Calculated properties

4H-SiC, Au_Si center, 4H phase, q = -3, Si lattice site with 4 Si–C distances of 1.89–1.90 Å / r²SCAN (remark: such values missed their lab check) / C 1s BE(defective) − BE(pristine), initial state only, 3-atom mean for the lower-valued of 2 kinds of site at 2.2 Å from the defect centre: -2.11 eV / initial-state C 1s core-level shift (CLS, binding-energy scale) from pristine bulk for one atom in the shell 2.2 Å from the defect center, higher in value of the shell's 2 site classes: -2.00 eV